First-principles data

Task: estimate the r2SCAN+rVV10 result for Ni6 cluster adsorbed on clean GaN(101̄0) (lowest form found, unreacted with the surface) (remark: this method missed its lab check; the flat form isn't level).
Answer: splitting energy into 4-atom + 2-atom adsorbed clusters 1.24 eV